First-principles data

m-zirconia, V_O–Nb_Zr pair, charge -2, spin 1/2, on the O site with 4 Zr at a mean 2.21 Å, about C1 symmetry, nucleus: Zr with 7 O at 2.05 to 2.28 Å, 3.47 Å from the atom with the most spin / HSE06 hybrid DFT (remark: hardly checked against measurements for such a metal; the isotropic part is numerically unsure by about 3 MHz; the isotropic part lacks core polarization) / ⁹¹Zr hyperfine interaction tensor eigenvalue closest to zero: -7.67 MHz / intermediate-magnitude principal value of the ⁹¹Zr hyperfine tensor: -8.70 MHz / ⁹¹Zr hyperfine interaction tensor eigenvalue of greatest magnitude: -9.64 MHz
HfZrO4 (space group Pc), Al on Zr's site next to Sc on Hf's site, polar orthorhombic phase, Hf and Zr in alternate (001) planes, charge -1, spin 1/2, about C1 symmetry, nucleus: Zr with 7 O at 2.03 to 2.31 Å, 4.72 Å from the atom with the most spin / HSE06 hybrid DFT (remark: this charge is never the stable one; the isotropic part is numerically unsure by about 3 MHz; the isotropic part lacks core polarization) / ⁹¹Zr hyperfine interaction tensor eigenvalue closest to zero: -1.89 MHz / intermediate-magnitude principal value of the ⁹¹Zr hyperfine tensor: -1.94 MHz / ⁹¹Zr hyperfine interaction tensor eigenvalue of greatest magnitude: -3.99 MHz